compound; case; functional; remark; isotropic ⁴³Ca hyperfine coupling a [MHz]; anisotropic ⁴³Ca hyperfine constant b (A∥ = a + 2b) [MHz]
GaN; (Ca_Ga + As_N) complex, charge 0, spin 1/2, about C3v symmetry, nucleus: Ca with 4 N at 2.19 to 2.50 Å and 1 As at 2.63 Å, part of the defect, 2.63 Å from the atom with the most spin; PBEsol on HSE06 geometries; the isotropic part lacks core polarization; -9.47; -5.01